## cubic BAs, V_As, lowest formation energy configuration for each q
DFT-HSE06 results
remark: the same atoms are lower as another defect; not checked against measurements
hydrostatic strain-induced shift in formation energy for charge state q = 0 at ΔV/V = -1.5%: -40 meV
hydrostatic strain-induced shift in formation energy for charge state q = 0 at ΔV/V = +1.5%: 23 meV
change in defect formation energy at -2% biaxial strain in the (001) plane, most favorable orientation, charge state 0: -204 meV
change in defect formation energy at +2% biaxial strain in the (001) plane, most favorable orientation, charge state 0: -40 meV
change in defect formation energy at -1% strain under uniaxial stress along [110] for charge state 0, most favorable orientation: -51 meV
change in defect formation energy at +1% strain under uniaxial stress along [110] for charge state 0, most favorable orientation: -35 meV

## atomic hydrogen adsorbed on the Si-terminated (111) surface of CoSi2 with 7.2 preadsorbed iodine atoms per nm², surface cell area 1.12 nm²
rev-vdW-DF2 results
q_ads (Bader): -0.42 e
ΔΦ (after minus before adsorption): 0.22 eV
largest harmonic frequency of the adsorbed species: 1503 cm-1

## the gas-phase reaction Ni(MeCp)2 → Ni(MeCp) + MeCp
ωB97M(2)//PBE0-D3(BJ) results
remark: not checked against measurements
bond dissociation enthalpy at 298 K: 366.2 kJ/mol

## gas-phase dissociative electron attachment e⁻ + SnEtCl2 → SnEtCl + Cl⁻
B2GP-PLYP-D3(BJ)//ωB97X-D3(BJ) results
remark: not checked against measurements
Eth (thermochemical, 0 K): -0.95 eV